First-principles data

AM05 predicts that Ti4C2AsP (#187) (using the Ti4C2SbP cell parameters) has a N(E) within ~0.2 eV of EF of 0.625 states/eV per atom.

LDA predicts that CoAg2Cu (P4/mmm) has a N(E) within ~0.2 eV of EF of 0.980 states/eV per atom, a ⟨vF⟩ of 3.023 10⁵ m/s, a spin polarisation of the electronic states near the Fermi level of -68.43 % and a max. atomic spin moment ms of 1.692 Bohr magnetons.

optB86b-vdW predicts that Hf3ZrN2 (Amm2) has a N(E) within ~0.2 eV of EF of 0.429 states/eV per atom.

TM predicts that Nb3CN2 (#189) has a N(E) within ~0.2 eV of EF of 0.446 states/eV per atom.

MS2 predicts that MgSc2C (#166) has a N(E) within ~0.2 eV of EF of 0.641 states/eV per atom and a ⟨vF⟩ of 2.547 10⁵ m/s.

r²SCAN+D3(BJ)-ATM+SOC predicts that Pt8Ag (#139) has a N(E) within ~0.2 eV of EF of 1.265 states/eV per atom.

AM05 predicts that VMo2 (#164) has a N(E) within ~0.2 eV of EF of 0.571 states/eV per atom and a ⟨vF⟩ of 6.199 10⁵ m/s.

PBEsol gives CrB (Cmcm) a N(E) within ~0.2 eV of EF of 0.665 states/eV per atom and a ⟨vF⟩ of 3.416 10⁵ m/s.

LDA gives B2 PdAl (Pm-3m) (-1.2% biaxial strain in the (001) plane) a N(E) within ~0.2 eV of EF of 0.312 states/eV per atom and a ⟨vF⟩ of 10.48 10⁵ m/s.

HSE06 predicts that Co3Al2Ge2 (#71) (+1% (100) biaxial strain, out-of-plane dimension fixed) has a N(E) within ~0.2 eV of EF of 0.260 states/eV per atom, a total energy per atom referenced to zero strain of 2.819 meV per atom and a ⟨σ∥⟩ (tension positive) of 3.700 GPa.

HISS gives RuPdZnGa (#47) a N(E) within ~0.2 eV of EF of 0.219 states/eV per atom and a ⟨vF⟩ of 8.410 10⁵ m/s.

HSE06 predicts that SrAg2GaAl (Imm2) has a N(E) within ~0.2 eV of EF of 0.312 states/eV per atom.

HSE06 predicts that Ca2Ag3Sn (#166) has a N(E) within ~0.2 eV of EF of 0.389 states/eV per atom.

PBEsol predicts that Hf3TaC (Pm-3m) has a N(E) within ~0.2 eV of EF of 0.923 states/eV per atom, a modulus of rigidity (Hill average) of 88.22 GPa, an aggregate Young's modulus Y (VRH) of 225.3 GPa, a second-order elastic constant C11 of 283.0 GPa, a second-order elastic constant C12 of 110.9 GPa and a second-order elastic constant C44 of 89.70 GPa.

PBEsol gives TiRhCu2 (#139) a N(E) within ~0.2 eV of EF of 0.405 states/eV per atom, a ⟨vF⟩ of 4.019 10⁵ m/s, a modulus of rigidity (Hill average) of 68.41 GPa, an aggregate Young's modulus Y (VRH) of 183.6 GPa, a second-order elastic constant C11 of 262.3 GPa and a second-order elastic constant C12 of 191.1 GPa.

LDA (VWN) predicts that Rh6Al2B (#225) has a N(E) within ~0.2 eV of EF of 0.740 states/eV per atom.